First-principles data

With CCSD(T)//ωB97X-D3(BJ), we obtain for the gas-phase dissociative electron attachment e⁻ + SbH2(NMe2) → SbH(NMe2)⁻ + H (remark: not checked against measurements) a thermochemical threshold energy at 0 K of 1.47 eV.